According to r²SCAN+U+rVV10, MnSbF8 in Cc, No. 9 has an energy of formation of -2.52 eV/atom.
At the r²SCAN+rVV10 level, BiCdO2I in C2/m shows an energy of formation of -1.18 eV/atom.
At the DFT-PBE level, MgMoO4 in C2/m shows an energy of formation of -2.33 eV/atom. As measured, MgMoO4 (monoclinic, C2/m) has a formation enthalpy of -1400.4 kJ/mol (298 K).
At the r²SCAN+rVV10 level, K3VSe4 in Pnma, No. 62 shows an energy of formation of -1.25 eV/atom.
At the DFT-r2SCAN level, Cs2AuSn2 in I-4, No. 82 shows an energy of formation of -0.34 eV/atom.
According to DFT-r2SCAN, wurtzite InP in P63mc has an energy of formation of -0.38 eV/atom. When InP (F-43m) is measured, the formation enthalpy is -88.7 kJ/mol (298 K).
According to r²SCAN+rVV10, Cu2BeS2 in I-42d, No. 122 has an energy of formation of -0.44 eV/atom.
According to DFT-PBE, LiPdTl2Bi2 in F222, No. 22 has an energy of formation of -0.21 eV/atom.
According to DFT-PBE, Ru2ZrIn in Fm-3m, No. 225 has an energy of formation of -0.35 eV/atom.
According to DFT-r2SCAN, La5Cr3Tc3O18 in P3, No. 143 has an energy of formation of -2.81 eV/atom.
At the r²SCAN+U level, AgCoF3 in Pnma, No. 62 shows an energy of formation of -1.89 eV/atom.
According to r²SCAN+rVV10, Mn3Se2S4 in P3m1, No. 156 has an energy of formation of -0.75 eV/atom.
According to r²SCAN+rVV10, LaBe3As3 in P63/mmc, No. 194 has an energy of formation of -0.58 eV/atom.
At the DFT-r2SCAN level, AuBF4 in Cmcm shows an energy of formation of -2.19 eV/atom.
At the DFT-r2SCAN level, Hf6C in P-31m, No. 162 shows an energy of formation of -0.28 eV/atom.
According to LAK, Na5ZnSiP in Pmm2 has an energy of formation of -0.14 eV/atom.